Calculated properties

rearranged fluorinated monoclinic ZrO2(-111) with surface F, after 2-for-1 replacement of oxygen by fluorine (3.0 O replaced per nm²), 1.33 nm^2 surface supercell
functional: r2SCAN+rVV10
remark: a rebuilt layer, which a real surface needn't reach; from a provisional projection
mean ICOHP prior to modification of the retained back-bonds to F and O neighbours, for surface Zr later bound to 1 newly introduced F: -3.94 eV
ICOHP averaged over the intact back bonds from surface Zr carrying 1 added F to its F and O neighbors, after modification: -3.93 eV

fluorinated rutile SnO2 (110) facet with 4.7 × 10¹⁴ terminal F/cm² and 4.7 × 10¹⁴ bridging F/cm², after replacement of 0.8 × 10¹⁴ O/cm² by 2 F each, 1.29 nm^2 surface supercell
functional: r2SCAN+rVV10
remark: a rebuilt layer, which a real surface needn't reach; from a provisional projection; sensitive to the slab's thickness
mean ICOHP of the intact back bonds to F, O before the modification (lifted surface Sn bonded to 1 F of the added atoms): -4.69 eV
mean ICOHP of the intact back bonds to F, O after the modification (lifted surface Sn bonded to 1 F of the added atoms): -4.84 eV

reconstruction of the fluorinated rutile TiO2 (110) facet with terminally bound and bridging F atoms, after HF adsorption (5.2 molecules nm⁻²), 1.15 nm^2 surface supercell
functional: r2SCAN+rVV10
remark: a rebuilt layer, which a real surface needn't reach; from a provisional projection; sensitive to the slab's thickness
mean ICOHP of the intact back bonds to F, O before the modification (lifted surface Ti bonded to 2 F of the added atoms): -3.02 eV
mean ICOHP of the intact back bonds to F, O after the modification (lifted surface Ti bonded to 2 F of the added atoms): -3.56 eV

wurtzite ZnO(0001) surface, pre-fluorinated with 5.6 bridging F per nm², onto which 1.8 HF per nm² have been adsorbed, 1.08 nm^2 surface supercell
functional: r2SCAN+rVV10
remark: a rebuilt layer, which a real surface needn't reach; from a provisional projection; the polar slab has an unscreened field
mean ICOHP prior to modification of the retained back-bonds to F and O neighbours, for surface Zn later bound to 1 newly introduced F: -1.82 eV
ICOHP averaged over the intact back bonds from surface Zn carrying 1 added F to its F and O neighbors, after modification: -1.74 eV